HfO2(001) (monoclinic, hydroxylated, bridging OH at 7.6 nm⁻²), C atom (in CHO2; bonded to H and 2 O) of reacted HCOOH (split into CHO2 (on Hf) and H (on O)), adsorbed at an areal density of 0.95/nm²
functional: r²SCAN+rVV10
remark: other products may be lower
bond length C-H: 1.10 Å
shortest bond length C-O: 1.24 Å
longest bond length C-O: 1.27 Å
height above the adsorbate-free surface's top heavy atom: 1.9 Å

pristine wurtzite ZnO(10-10), C atom (in C9H21O3Ti; bonded to H, O and 2 C; C-O 1.44 Å, C-C 1.51 to 1.52 Å; one of 2 alike) of the adsorbed product of the step Ti(OiPr)4 → Ti(OiPr)3* + OiPr*, adsorbed at an areal density of 0.75/nm²
functional: r²SCAN+rVV10
remark: the product may have lower forms
bond length C-H: 1.10 Å
height above the adsorbate-free surface's top heavy atom: 2.3 Å

bare α-Al2O3 (0001) substrate, C atom (bonded to 2 H, and to O and Al of the surface) of intact adsorbed CH2, adsorbed at an areal density of 0.73/nm²
functional: r²SCAN+rVV10
bond length C-H: 1.09 Å
bond length C-O (to the surface): 1.55 Å
bond length C-Al (to the surface): 1.92 Å
height above the adsorbate-free surface's top heavy atom: 1.4 Å

α-cristobalite SiO2(101) with 4.9 single silanols per nm², C atom (in C4H10InO3; bonded to 3 H and C; one of 2 alike) of the adsorbed product of the step O-InEt2* + O3 → O-InEt(OOOEt)* (earlier: InEt3 binds at O-H and loses Et as C2H6), coverage 0.61 per nm²
functional: r²SCAN+rVV10
remark: the product may have lower forms
bond length C-H: 1.09 Å
bond length C-C: 1.53 Å
height above the adsorbate-free surface's top heavy atom: 1.8 Å

Cu(111) (clean surface), C atom (bonded to H, 2 C and Sc; one of 10 alike) of intact adsorbed ScCp3, adsorbed at an areal density of 1.14/nm²
functional: r²SCAN+rVV10
remark: partly dissociated, with a bond stretched by over 18%
bond length C-H: 1.08 Å
shortest bond length C-C: 1.41 Å
longest bond length C-C: 1.42 Å
bond length C-Sc: 2.46 Å
height above the adsorbate-free surface's top heavy atom: 4.5 Å

W(110) (clean surface), C atom (bonded to 3 H and C) of intact adsorbed butanal, adsorbed at an areal density of 0.88/nm²
functional: r²SCAN+rVV10
bond length C-H: 1.09 Å
bond length C-C: 1.52 Å
height above the adsorbate-free surface's top heavy atom: 4.3 Å